Compound, Symmetry, Theory, Result, expt.
LiNiGe2, No. 55, r2SCAN, magnetization M 0.00 μB per atom, -
Hf2MoB2, No. 127, "PBEsol, at 300 K with vibrations", mean atomic volume at T = 300 K from the PBEsol functional with lattice vibrations 13.14 Å3/atom, -
CuTiS2, No. 160, r2SCAN+rVV10, calculated density 4.51 g/cm³; signed distance to the hull of all other phases (positive above) 74 meV atom⁻¹; E_coh 4.93 eV/atom; total density of states (TDOS) at E_F 0.51 per eV per atom, -
Al3O3N, No. 166, r2SCAN, magnetization M 0.00 μB per atom, -
Tl2CoFeO6, No. 146, r2SCAN+U, magnetization M 0.50 μB per atom, -
TaPtTe5, No. 63, r2SCAN+rVV10, spin polarization of the current (negative for minority spin) 0.0 %; root mean square Fermi velocity 7.28 10⁵ m/s; ħω_p (minimum over directions) 0.92 eV; resistivity–mean free path product 39.8 10⁻¹⁶ Ω m²; ρ_0λ along the optimal transport axis 23.1 10⁻¹⁶ Ω m²; ρ × λ (worst-case axis) 296.6 10⁻¹⁶ Ω m², -
hexagonal Na3Sb, -, r2SCAN+rVV10, E_f -0.56 eV/atom, "formation enthalpy -47.2 kcal/mol (Na3Bi type, 298 K)"
Ac4Bi3Po, R-3m, r2SCAN+rVV10, E_f -1.35 eV/atom, -